Simulation summary

compound & symmetry & case & functional & result \\
\hline
Ga4AlN5 & I-4m2 & +1.5% biaxial strain in the (100) plane, other dimensions held & DFT (PBE) & mean nearest-neighbour distance 1.967 Å; distance from nitrogen to the closest atom in its first coordination shell 1.926 Å; d_max from N to its first coordination shell 1.998 Å \\
La3ScO6 & R3 & +1.6% biaxial strain in the (0001) plane, other dimensions held & DFT (PBEsol) & mean nearest-neighbour distance 2.241 Å; distance from lanthanum to the closest atom in its first coordination shell 2.344 Å; d_max from La to its first coordination shell 2.558 Å \\
PbRuO3 & Pm-3m & on the lattice of BaRuO3 & DFT (PBE) & mean nearest-neighbour distance 2.190 Å; average of the 12 shortest interatomic distances from the Pb site 2.860 Å \\
YPd3N2I2 & Cc & -4.5% biaxial strain in the (001) plane, other dimensions held & DFT (PBE) & mean nearest-neighbour distance 2.183 Å; distance from yttrium to the closest atom in its first coordination shell 2.205 Å; d_max from Y to its first coordination shell 2.285 Å \\
zinc-blende gallium antimonide & F-43m & +3% uniaxial strain along [110], other dimensions held & DFT (PBE) & mean nearest-neighbour distance 2.705 Å; distance from gallium to the closest atom in its first coordination shell 2.705 Å; d_max from Ga to its first coordination shell 2.732 Å \\
NbAsI & Cm & -4.5% uniaxial strain along [100], other dimensions held & DFT (PBE) & mean nearest-neighbour distance 2.610 Å; distance from niobium to the closest atom in its first coordination shell 2.441 Å; d_max from Nb to its first coordination shell 3.084 Å \\
Hf2ZrMoC4 & C2/m & +1.5% shear strain between [100] and [010] & DFT (PBE) & mean nearest-neighbour distance 2.256 Å; distance from hafnium to the closest atom in its first coordination shell 2.285 Å; d_max from Hf to its first coordination shell 2.332 Å \\
titanium dioxide & P42/nmc & on the lattice of HfO2 & DFT (PBE) & mean nearest-neighbour distance 1.955 Å; average of the 4 shortest interatomic distances from the Ti site 1.955 Å \\
Li12Bi4SO11 & Amm2 & on the lattice of Li12Au4SO11 & DFT (PBEsol) & mean nearest-neighbour distance 1.928 Å; average of the 4 shortest interatomic distances from the Bi site 2.252 Å \\
Ga8P7Sb & Cm & on the lattice of In8P7Sb & DFT (PBE) & mean nearest-neighbour distance 2.569 Å; average of the 4 shortest interatomic distances from the Ga site 2.618 Å \\
antiperovskite Fe3GaC & - & spins alternating (111) planes & DFT (PBE) & mean nearest-neighbour distance 2.055 Å \\
hafnium titanate & I-4m2 & +3% uniaxial strain along [001], other dimensions held & DFT (PBEsol) & mean nearest-neighbour distance 1.996 Å; distance from titanium to the closest atom in its first coordination shell 1.984 Å; d_max from Ti to its first coordination shell 1.999 Å \\
Sn3Si3C2 & P3m1 & on the lattice of Ge3Si3C2 & DFT (PBEsol) & mean nearest-neighbour distance 2.080 Å; Sn-site bond distance averaged over the first neighbor shell 2.468 Å \\
RuNbO4 & Cmmm & +0.75% shear strain between [001] and [010] & DFT (PBE) & mean nearest-neighbour distance 2.014 Å; distance from oxygen to the closest atom in its first coordination shell 2.006 Å; d_max from O to its first coordination shell 2.046 Å \\
AgBiCl4 & - & sheet, on the lattice of NaBiCl4 & DFT (PBEsol) & mean nearest-neighbour distance 2.698 Å; vertical distance between the top and bottom atoms 3.160 Å; average of the 6 shortest interatomic distances from the Ag site 2.794 Å \\
Pd3Fe & R-3m & on the lattice of Ni3Fe & DFT (PBEsol) & mean nearest-neighbour distance 2.402 Å; average of the 12 shortest interatomic distances from the Pd site 2.477 Å \\